Computed values

Compound & System & Theory & Remark & Molecular ΔE$_{ads}$ (negative for binding) [eV] \\
\hline
amorphous SiO$_{2}$ with 4.1 OH/nm² & bis(tert-butylimido)bis(dimethylamido)molybdenum adsorbed on a full inhibitor layer of bis(dimethylamino)dimethylsilane (bound by SiMe2(NMe2)2 + H* → SiC4H12N* + C2H7N; 2.1 per nm²), less one molecule per cell,, 1.45 nm² cell & optB88-vdW//r2SCAN+rVV10 & not checked against measurements; one patch of a glass that a learned potential made; the reference layer relaxed to a lower form; the slab has a lower form & -1.27 \\